Simulation summary

| Crystal | System | Functional | Remark | Result |
|---|---|---|---|---|
| trimethylsilylated α-cristobalite SiO2(101) (2.4 OSiMe3/nm², 2.4 OH/nm²) | C atom (in a molecule with no bond to the surface; bonded to 2 H, C and Si) of intact adsorbed (3-aminopropyl)triethoxysilane, surface coverage 0.61 nm⁻² | r2SCAN ΔSCF on r2SCAN+rVV10 geometries | not checked against measurements; one of several forms of this termination | core-level C 1s binding-energy shift (relative to C bonded to 2 H, C and Si in gaseous APTES) -0.45 eV; initial-state part of the C 1s shift (relative to C bonded to 2 H, C and Si in gaseous APTES) 0.33 eV; final-state (screening) part of the C 1s shift (relative to C bonded to 2 H, C and Si in gaseous APTES) -0.78 eV |
| SiO2/4H-SiC(11-20) stack | C atom (bonded to 1 H at 1.09 Å and 3 Si at 1.86 to 1.87 Å; bonded to the added H; 0.7 Å into the 4H-SiC from the interface) at a Si vacancy with added 2 H (charge 0; 2.1 Å into the 4H-SiC from the interface) in a stack | r2SCAN ΔSCF on HSE06 geometries | atoms' shifts narrowly missed their lab check; one small model of the interface | ΔEB(C 1s) relative to the same atom in the defect-free system 0.11 eV |
| clean Ru(0001) | C atom (bonded to H and 2 C, and to 2 Ru of the surface) of intact adsorbed Mo(C6H6)2, surface coverage 0.99 nm⁻² | PBEsol ΔSCF on r2SCAN+rVV10 geometries | not checked against measurements; partly dissociated, with a bond stretched by over 18%; at best metastable, as a reacted form is lower | core-level C 1s binding-energy shift (relative to C bonded to H, 2 C and Mo in gaseous Mo(C6H6)2, after adding the adsorbate-free surface's work function) -0.11 eV |
| bare α-Al2O3 (0001) substrate | C atom (bonded to 3 H and F) of intact adsorbed CH3F, surface coverage 0.73 nm⁻² | PBEsol ΔSCF on r2SCAN+rVV10 geometries | not checked against measurements; less sure, as electrons probably drifted into a level that the hole pulls down | C 1s core-electron binding energy shift (ΔCEBE) relative to C attached to 3 H and F in an isolated CH3F molecule -0.33 eV |
| HfO2(001) (monoclinic, clean surface) | C atom (bonded to 2 H, O and C; one of 4 alike) of intact adsorbed Si(OEt)4, surface coverage 0.95 nm⁻² | r2SCAN ΔSCF on r2SCAN+rVV10 geometries | not checked against measurements; the surface is metastable, as it has a lower form; partly dissociated, with a bond stretched by over 18%; at best metastable, as a reacted form is lower | C 1s binding energy shift relative to gas-phase Si(OC2H5)4 (C bonded to 2 H, O and C) -0.03 eV; initial-state part of the C 1s shift (relative to C bonded to 2 H, O and C in gaseous Si(OEt)4) 1.08 eV; final-state (screening) part of the C 1s shift (relative to C bonded to 2 H, O and C in gaseous Si(OEt)4) -1.11 eV |
| OH/H-terminated Si(100)-(2×1) (one of each per dimer, all OH on the same side of the dimer row) | C atom (in C4H12NSi; bonded to 3 H and C; one of 2 alike) of the adsorbed product of the step O-H* + SiH2(NEt2)2 → O-SiH2(NEt2)* + HNEt2, surface coverage 0.85 nm⁻² | HSE06 ΔSCF on r2SCAN+rVV10 geometries | not checked against measurements; the surface is metastable, as it has a lower form; the product may have lower forms | C 1s core-level shift (CLS) relative to C bonded to 3 H and C in gas-phase SiH2(NEt2)2 -0.48 eV |
| bare Cu(111) | C atom (bonded to H, O and 2 C; C-O 1.42 Å, C-C 1.52 Å) of intact adsorbed Ti(OiPr)4, coverage 0.67 per nm² | RPBE ΔSCF on r2SCAN+rVV10 geometries | not checked against measurements; the hole is probably overscreened in this small cell; a charge-transfer final state, so the main line may lie higher | core-level C 1s binding-energy shift (relative to C bonded to H, O and 2 C in gaseous Ti(OiPr)4, after adding the adsorbate-free surface's work function) 0.87 eV |
| 4H-silicon carbide | fluorine dopant on a carbon site next to an arsenic dopant on a silicon site, 4H polytype, charge +2, on the C site with 4 Si at 1.89 Å and the Si site with 4 C at 1.89 to 1.90 Å, atom: C with 3 Si at 1.88 to 1.89 Å and 1 As at 1.98 Å, 2.0 Å from the defect | PBEsol ΔSCF on r2SCAN geometries | such values missed their lab check | C 1s core-level shift relative to the same site in the perfect crystal 1.00 eV; C 1s BE shift referenced to the mean over C sites in the pristine host 0.97 eV |
| (0001)-oriented β-Si3N4 with surface concentrations of 6.0 × 10¹⁴ NH2/cm² and 6.0 × 10¹⁴ NH/cm² | C atom (in a molecule with no bond to the surface; bonded to 3 H and C; one of 8 alike) of intact adsorbed Hf(NEt2)4, surface coverage 0.67 nm⁻² | r2SCAN ΔSCF on r2SCAN+rVV10 geometries | not checked against measurements | core-level C 1s binding-energy shift (relative to C bonded to 3 H and C in gaseous Hf(NEt2)4) -0.82 eV; initial-state part of the C 1s shift (relative to C bonded to 3 H and C in gaseous Hf(NEt2)4) -0.04 eV; final-state (screening) part of the C 1s shift (relative to C bonded to 3 H and C in gaseous Hf(NEt2)4) -0.78 eV |
| clean Ir(111) | C atom (in C14H17Ru; bonded to H and C, and to 2 Ir of the surface) of reacted Ru(EtCp)2 (split into C14H17Ru (on Ir) and H (on Ir)), surface coverage 0.98 nm⁻² | RPBE ΔSCF on r2SCAN+rVV10 geometries | not checked against measurements; other products may be lower | core-level C 1s binding-energy shift (relative to C bonded to H, 2 C and Ru in gaseous Ru(EtCp)2, the lower in binding energy of 2 such, after adding the adsorbate-free surface's work function) -0.63 eV |
| clean Pt(111) | C atom (in CH3; bonded to 3 H, and to Pt of the surface; one of 2 alike) of reacted InMe3 (split into CH3In (on Pt) and 2 × CH3 (on Pt)), surface coverage 0.94 nm⁻² | r2SCAN ΔSCF on r2SCAN+rVV10 geometries | not checked against measurements; other products may be lower | ΔBE(C 1s) vs. C bonded to 3 H and In in InMe3(g) (adsorbate-free surface work function added) -0.54 eV; initial-state part of the C 1s shift (relative to C bonded to 3 H and In in gaseous InMe3, after adding the adsorbate-free surface's work function) 2.01 eV; final-state (screening) part of the C 1s shift (relative to C bonded to 3 H and In in gaseous InMe3, after adding the adsorbate-free surface's work function) -2.55 eV |
| clean Al(111) | C atom (bonded to 2 H and C, and to Al of the surface; one of 2 alike) of intact adsorbed C2H4, surface coverage 0.91 nm⁻² | RPBE ΔSCF on r2SCAN+rVV10 geometries | not checked against measurements | vacuum-referenced C 1s binding-energy shift (work function of the adsorbate-free surface added) vs. gas-phase C2H4 (C bonded to 2 H and C) -3.74 eV |